compound & space group & case & functional & average DOS within approximately ±0.2 eV of the Fermi level [states/eV per atom] \\
\hline
AlV3 & Fm-3m & (110)-oriented surface, 8.5 Å film & vdW-DF-C09 & 1.107 \\
CoRu2Sc3 & - & slab cut parallel to the (110) plane, about 9 Å thick ({110} on the underlying cubic axes), with Mg for the outermost Co & HSE06 & 0.648 \\